DFT results

Compound  Space group  Functional  Result
monoclinic Ge(SeO3)2  P2_1/c, monoclinic  r2SCAN shifted to the HSE06 gap  long-wavelength index of refraction 1.83; high-frequency dielectric constant ε∞ 3.36; n(589 nm) 1.86; optical birefringence (λ → ∞) 0.084; birefringence (λ = 589 nm) 0.091; νd 40
orthorhombic LiCrVO4  Imma, orthorhombic  r2SCAN+U shifted to the HSE06 gap  long-wavelength index of refraction 2.14; high-frequency dielectric constant ε∞ 4.58; n(589 nm) 2.22; optical birefringence (λ → ∞) 0.160; birefringence (λ = 589 nm) 0.190; E_onset (direct absorption, α = 1/μm) 2.80 eV
rhombohedral Na2Li2SrBi2  R-3m, rhombohedral  r2SCAN shifted to the HSE06 gap+SOC  long-wavelength index of refraction 3.23; high-frequency dielectric constant ε∞ 10.5; n(589 nm) 4.04; optical birefringence (λ → ∞) 0.139; birefringence (λ = 589 nm) 0.137; E_onset (direct absorption, α = 1/μm) 0.69 eV
monoclinic FrCuS3  C2/c, monoclinic  r2SCAN+rVV10 shifted to the HSE06 gap  long-wavelength index of refraction 2.44; high-frequency dielectric constant ε∞ 5.96; n(589 nm) 2.76; optical birefringence (λ → ∞) 0.510; birefringence (λ = 589 nm) 0.661; E_onset (direct absorption, α = 1/μm) 2.21 eV